DFT results

compound, space group, system, functional, net spin moment of the cell [μB], largest spin moment on one atom [μB]
Gd2Hf2O7, Fd-3m, "In substituting for Hf, 1 in 8", EV93, 55, 6.750
In2SeS, P-3m1, "neutral In vacancy (next to 1 In and 3 Se), 32-atom cell", r2SCAN+D3(BJ), 1, 0.197